crystal, symmetry, case, theory, result, experimental value
PbZn₂GeN₄, "Pmn2₁, #31", -, r2SCAN meta-GGA, calculated bandgap 0.2 eV, -
La₂Ni₂In, "Pbam, #55", "(100) slab, no spin", r2SCAN meta-GGA, surface energy γ 1.1 J/m², -
WTc2As12, C2/c, -, r2SCAN meta-GGA, D_calc 7.59 g/cm^3; energy above the convex hull of competing phases 31 meV/atom; E_coh per atom 3.76 eV/atom; D(EF) 0.25 per eV per atom, -
orthorhombic Sr₂Si, -, -, r²SCAN+rVV10, equilibrium crystal shape (ECS) elongation 1.02; Wulff shape flatness 1.06; percentage area of the main crystallographic form in the equilibrium habit 19 %; ⟨γ⟩_Wulff 0.757 J/m²; E_f of a 5 nm nanoparticle -0.280 eV/atom; sphericity of the equilibrium crystal shape 0.95, -
Mo₂O₅, "Pmmn, #59", -, r²SCAN+U, B0 111 GPa, -
CaPdO₂, "C2/m, #12", neutral missing oxygen atom (v_O), r2SCAN meta-GGA, vacancy-induced change in total magnetic moment 0.00 μ_B, -
Co₇Pt, "Fm-3m, #225", dilute Cr impurity, r2SCAN meta-GGA, solution energy of Cr relative to its pure element 0.60 eV; Cr solution enthalpy at saturation 1.08 eV; volume change per Cr solute atom 1.7 Å³, -
Ho2Ni2Pb, Cmmm, (010) surface, "RPA, on RPBE's structures", CO adsorption energy E_ads calculated within the random-phase approximation (RPA) -1.75 eV, -
α-La₂S₃, -, -, r2SCAN meta-GGA, ion-clamped dielectric constant (r²SCAN) 6.89, "La2S3 (γ, Th3P4-defect structure, I-43d): electronic permittivity = 7"
Hf₃Co₈Ga, "R3m, #160", dilute Cu impurity, r2SCAN meta-GGA, solution energy of Cu relative to its pure element -0.38 eV; Cu solution enthalpy at saturation -0.29 eV; volume change per Cu solute atom -1.4 Å³; enthalpy of solution at saturation relative to that from the pure element 0.09 eV, -
Ag₈Cd₁₅Ga₈SnS₃₂, "P1, #1", -, r²SCANh, magnetization M 0.0 Bohr magnetons per atom, -
Th₂Mo₂C₃, "C2/m, #12", -, r2SCAN meta-GGA, volume 16 A^3/atom, -
Ta2N, P-31m, -, DFT (PBEsol), B0 305 GPa, Ta2N (phase not stated): bulk modulus = 360 GPa
Ta5Si3N, P63/mcm, (10-12) surface, DFT (PBEsol), E_vac − EF 4.1 eV, -
Pr₇TiNi₈Bi₈, "F-43m, #216", -, r2SCAN meta-GGA, D_calc 9.24 g/cm^3; energy above the convex hull of competing phases 138 meV/atom; D(EF) 0.24 per eV per atom, -
Ag₂HgGeS₄, "Pc, #7", (010) slab, the study of adsorption in HSE06 (starting from r²SCAN's structures), adsorption energy E_ads of CO calculated with the HSE06 hybrid functional -0.16 eV, -
periclase (MgO), -, -, HSE06 hybrid DFT, calculated smallest valence-to-conduction band separation at the same k-point 6.68 eV, band gap = 7.7 eV (rock salt)
Zr₂₆SnO₅₄, "R-3m, #166", -, r2SCAN meta-GGA, volume 11 A^3/atom, -
In24As7PO56, C2, -, r2SCAN meta-GGA, volume 11 A^3/atom, -
Sc24Al40O95S, P1, -, r2SCAN meta-GGA, calculated bandgap 3.7 eV, -
ordered CdSnAs₀.₅P₁.₅, "C2, #5", -, r2SCAN meta-GGA, magnetization M 0.0 Bohr magnetons per atom, -
Cu₃InO₆, "R-3, #148", -, r2SCAN meta-GGA, shear modulus G 46 GPa; modulus of elasticity 127 GPa, -
Pt₃O₄, "Pm-3n, #223", (100) slab, r2SCAN meta-GGA, energy of adsorption of OH (r²SCAN meta-GGA) 0.54 eV; energy of adsorption of OOH (r²SCAN meta-GGA) 4.04 eV; OH adsorption energy minus OOH adsorption energy with the r2SCAN meta-GGA functional -3.496 eV, -
Y4C5, Pbam, (201) surface, r2SCAN meta-GGA, E_vac − EF 2.4 eV, -
Magnéli phase V₇O₁₃, -, -, r2SCAN meta-GGA, formation energy -2.7 eV/atom, formation enthalpy = -4811.5 kJ/mol (298 K)
Fe8Al2Si, C2/m, -, r2SCAN meta-GGA, D_calc 6.66 g/cm^3; energy above the convex hull of competing phases 41 meV/atom; E_coh per atom 4.64 eV/atom; D(EF) 0.58 per eV per atom, -
Ta₂WB₂, "P4/mbm, #127", -, r2SCAN meta-GGA, shear modulus G 224 GPa; modulus of elasticity 539 GPa, -
shandite Co₃InSnS₂, -, -, HSE06 hybrid DFT, calculated smallest valence-to-conduction band separation at the same k-point 0.83 eV, -
ordered Bi₂Te₁.₅S₁.₅, "R3m, #160", -, r²SCAN+rVV10, D_calc 7.20 g/cm^3; energy above the convex hull of competing phases 14 meV/atom; E_coh per atom 3.05 eV/atom, -
MgZnO2, P3m1, N on O's site, "the study of a defect (r²SCAN, against HSE06's band edges)", "defect formation energy for a midgap Fermi level, minimized over the allowed atomic chemical potentials 2.61 eV", -
double perovskite La₂ZnTiO₆, -, (11-3) slab, r2SCAN meta-GGA, surface energy γ 1.1 J/m², -
BaAu5, P6/mmm, -, RPBE, nitrogen adsorption energy calculated with the RPBE functional 1.82 eV, -